Calculated properties

crystal; space group; case; method; total magnetic moment per atom [μB/atom]
Cr3S4; -; 2D sheet, on the lattice of Cr3Se4; DFT-LDA; 1.43
Co3FeS8; R-3; +2% biaxial strain in the (0001) plane, other dimensions held; DFT (PBE); 0.25
NbRuSr2O6; I4/m; -1.6% biaxial strain in the (001) plane; DFT (PBE); 0.10
NiCo2FeB4; Pm; -3% biaxial strain in the (100) plane; revPBE; 0.03